First-principles data

* 4H-SiC, pair made of a C antisite on the Si site and a Si antisite on the C site (C_Si–Si_C), 4H polytype, charge +1, spin 1/2, on the hexagonal site of C and the quasi-cubic site of Si, about Cs symmetry, nucleus: Si with 3 C at 1.85 to 1.87 Å and 1 Si at 2.26 Å, 2.26 Å from the atom with the most spin, mean of 2 alike: hybrid DFT (HSE06) (remark: the isotropic part lacks core polarization) A_iso(²⁹Si) -7.00 MHz, silicon-29 dipolar hyperfine coupling constant (A∥ − A_iso)/2 -17.1 MHz